Calculations on Sn(Al) in Pt2Al (Pnma) (1/8 substitution) with optB86b-vdW (remark: doubtful: it includes the strain energy of another functional's geometry) yield a substitution energy of 1.62 eV. With r²SCAN, we obtain for Ba(La) in Ca3LaPd4 (P4/mmm) (1/4 substitution) a substitution energy of 0.85 eV. Calculations on Be(Mn) (5-fold site) in trimanganese dinitride (Mn3N2) (I4/mmm) (1/24 substitution) with BEEF-vdW (remark: doubtful: it includes the strain energy of another functional's geometry) yield a substitution energy of 0.03 eV. Calculations on Ge(P) (next to 4 Al) in In3Al3P2As4 (P3m1) (1/6 substitution) with r²SCAN+D3(BJ)-ATM (remark: doubtful) yield a substitution energy of 2.02 eV. Calculations on Sn(Ga) (site 4 of 7) in Ga7AlP2Sb6 (Cm) (1/21 substitution) with N12 (remark: doubtful: it includes the strain energy of another functional's geometry) yield a substitution energy of 0.69 eV. Calculations on Al substituting for Zn (site 6 of 8) in Zn8S3Te5 (Pm) (1 in 16) with SG4 yield a substitution energy of 0.80 eV. Calculations on Nb(Zr) in Zr2In9 (P-3m1) (1/6 substitution) with vdW-DF2 (remark: doubtful: it includes the strain energy of another functional's geometry) yield a substitution energy of 1.06 eV. Calculations on Cd(Ca) in Sr2CaAu2 (P4/mbm) (1/6 substitution) with r²SCAN+SOC (remark: doubtful: it includes the strain energy of another functional's geometry) yield a substitution energy of 0.01 eV. Calculations on S(O) in melanothallite (Cu2OCl2) (1/6 substitution) with GGA-PBEsol yield a substitution energy of 1.10 eV. With r²SCAN, we obtain for P(Sn) (site 5 of 5) in Sn5Ge3Si4 (Pm) (1/10 substitution) a substitution energy of 0.14 eV. With GGA-PBEsol, we obtain for In(Au) in AuAg3 (I4/mmm) (1/8 substitution) (remark: doubtful) a substitution energy of -0.18 eV. With GGA-PBEsol, we obtain for Pt(Ag) (site 1 of 2) in AuAg2Sn (I-4m2) (1/16 substitution) a substitution energy of -0.44 eV. With r²SCAN, we obtain for Sc substituting for Ti in Ti2AlC MAX phase (P63/mmc) (1 in 16) a substitution energy of 0.73 eV. Calculations on Ir substituting for Pd in kotulskite (PdTe) (P63/mmc) (1 in 16) with HSE yield a substitution energy of 0.63 eV. Calculations on Mn(Fe) in Ru2FeAl (R-3m) (1/8 substitution) with GGA-PBEsol yield a substitution energy of -0.40 eV. Calculations on Pb(Mo) in ordered W0.75Mo0.25 (C2/m) (1/8 substitution) with HSE (remark: doubtful) yield a substitution energy of 2.76 eV. Calculations on Ca(Ba) in Ba2Au3AgGa4 (C222) (1/6 substitution) with r²SCAN yield a substitution energy of 0.18 eV. Calculations on Al(Ga) in AgCd2GaSe4 (I-42m) (1/5 substitution) with DFT-LDA (remark: doubtful: it includes the strain energy of another functional's geometry) yield a substitution energy of -0.77 eV. Calculations on Zn(Hg) in ordered Mg0.75Hg0.25Se (Pmn2_1) (1/4 substitution) with HSE yield a substitution energy of -1.06 eV. With r²SCAN+rVV10, we obtain for Cr(Ag) in 2H delafossite silver aluminium oxide (1/8 substitution) a substitution energy of -0.52 eV. With GGA-PBEsol, we obtain for Au(Cd) in Cs4CdZnPb2 (C2/m) (1/4 substitution) a substitution energy of 0.08 eV. With r²SCAN+SOC, we obtain for In(Sn) (site 1 of 3) in Ir5Sn7 (I4mm) (1/21 substitution) (remark: doubtful: it includes the strain energy of another functional's geometry) a substitution energy of 0.20 eV. Calculations on a substitutional vanadium impurity at the Hf site (site 1 of 2) in Hf3SnS8 (P2/m) (1/6 substitution) with SevenNet-0+D3(BJ) (machine-learned potential) yield a substitution energy of 2.52 eV. Calculations on Sb(Te) in tin ditelluride (SnTe2) (Pa-3) (1/16 substitution) with GGA-PBEsol yield a substitution energy of 0.04 eV.